compound, symmetry, case, method, density of states within about 0.2 eV of the Fermi level [states/eV per atom], spin polarisation near the Fermi level [%], largest spin moment on one atom [μB]
UPtSn, P-62m, +0.5% uniaxial deformation along [1-100], HSE06, 0.379, 63.16, 2.627